Computed values

HSE06 on r2SCAN geometries predicts that an H atom (neighbours Ga at 1.60 Å (which has 3 O); nearest O at 2.71 and 2.79 Å) at an O vacancy holding one H (charge +1; as H on metal; the missing O was bonded to 1 Ga and 2 Zn; nearest metals Ga at 1.7 Å, Zn at 2.2 Å, Zn at 2.3 Å, Ga at 3.2 Å and Ga at 3.4 Å) in a-InGaZnO4 (remark: such values missed their lab check, which had only other elements; a learned potential made the glass) has a quadrupole coupling C_Q of ²H of 0.069 MHz and a field-gradient asymmetry η of 0.08. ωB97M-V//r2SCAN+rVV10 gives the reaction O-H* + Ru(EtCp)2 → O-Ru(EtCp)* + EtCpH (Ru(EtCp)2 = bis(ethylcyclopentadienyl)ruthenium) at a full inhibitor layer of methanesulfonic acid (bound by MeSO3H + OH* → CH3SO3* + H2O; 0.7 per nm²) on methylated amorphous SiO2 with 2.8 Si-CH3/nm² and 1.4 OH/nm² (model of SiOCH) (1.45 nm² surface unit cell) (remark: not checked against measurements; one patch of a glass that a learned potential made; the slab may have a lower form) a transition-state energy (relative to the separated reactants) of 2.02 eV, an activation barrier (from the adsorbed state) of 2.78 eV, a shift of the transition-state energy by the inhibitor (inhibited less uninhibited surface, each at its best site) of 0.58 eV, a reaction energy (from the separated reactants to the adsorbed products) of 1.12 eV and a reaction energy (from the separated reactants to the separated products) of 2.38 eV.